According to HISS, CoNi3Sn2 (space group P-3m1, trigonal) (biaxially strained by -2.4% in the (0001) plane) has a density of states within about 0.2 eV of the Fermi level of 0.419 states/eV per atom.
At the r²SCAN level, ordered Ta2In0.5Ga0.5 (space group C2/m, monoclinic) (biaxially strained by +1% in the (001) plane) shows a density of states within about 0.2 eV of the Fermi level of 0.811 states/eV per atom, an energy relative to the unstrained cell of 1.915 meV/atom and a mean in-plane stress, positive in tension of 1.499 GPa.
According to AM05, Hf2NbGe2 (space group P4/mbm, tetragonal) has a density of states within about 0.2 eV of the Fermi level of 0.461 states/eV per atom.
According to r²SCAN, AuCu2Li (space group I-4m2, tetragonal) (using the AuCu2Mg cell parameters) has a density of states within about 0.2 eV of the Fermi level of 0.275 states/eV per atom and a mean Fermi velocity of 9.779 10⁵ m/s.
At the mBEEF level, La4SnAsTe2 (space group P2/m, monoclinic) (using the La4GeAsTe2 cell parameters) shows a density of states within about 0.2 eV of the Fermi level of 0.342 states/eV per atom.
At the HSE level, Y4Co4Ga (space group C2/m, monoclinic) (remark: doubtful: it relaxed to a cell whose proportions differ from the given one's by over 8%) shows a density of states within about 0.2 eV of the Fermi level of 0.400 states/eV per atom.
According to LAK, YPd5Al2 (space group I4/mmm) (at 10 GPa) has a density of states within about 0.2 eV of the Fermi level of 0.243 states/eV per atom.
According to HSE, Cr3Ge (space group Fm-3m, cubic) (biaxially strained by +0.5% in the (111) plane) has a density of states within about 0.2 eV of the Fermi level of 0.422 states/eV per atom, a spin polarisation near the Fermi level of -96.68 % and a largest spin moment on one atom of 3.198 μB.
At the r²SCAN level, LaNi2Al2 (space group P4/nmm, tetragonal) shows a density of states within about 0.2 eV of the Fermi level of 0.719 states/eV per atom.
According to LDA, Ir2Cu5 (space group R-3m, rhombohedral) has a density of states within about 0.2 eV of the Fermi level of 0.540 states/eV per atom.
At the r2SCAN+SOC level, CaCdGa3 (space group I-4m2, tetragonal) shows a density of states within about 0.2 eV of the Fermi level of 0.204 states/eV per atom.
According to r²SCAN, Ti4Mn3Pd (space group P4/mmm, tetragonal) (+1.6% uniaxial strain parallel to [110]) (remark: doubtful) has a density of states within about 0.2 eV of the Fermi level of 0.721 states/eV per atom, a spin polarisation near the Fermi level of -54.28 %, a largest spin moment on one atom of 2.600 μB, an energy relative to the unstrained cell of 2.063 meV/atom and a uniaxial stress, positive in tension of 2.743 GPa.